Calculated properties

a-InGaZnO4 cooled at a rate of 3 × 10¹² K/s, O atom (bonded to 1 In and 3 Ga at 1.91 to 2.30 Å), pristine structure from quench run 7 by r2SCAN with semicore states (remark: such values missed their lab check; a learned potential made the glass) => ¹⁷O QCC (C_Q) 2.73 MHz